When the (11-20) facet of scandium indium aluminum nitride (ScInAl2N4) (P3m1, No. 156) (8.3 Å slab) is calculated with DFT-LDA, the ionization energy is 5.09 eV. We ran GGA-PBEsol on Sn substituting for Ti in rock-salt TiN (Fm-3m) (1 in 16) and found that its substitution energy is 6.59 eV.